First-principles data

Calculations on the point defect Ta_W (site 2 of 2) in W₂TiMoSe₈ (Cm) (1 of 4 replaced) with r²SCAN+D3(BJ)-ATM yield an electronic density of states near the Fermi level (within about 0.4 eV) of 0.424 states/eV per atom. Calculations on Al2GaP3 (C2/m) with r²SCAN yield a V/N of 16.3 Å3/atom.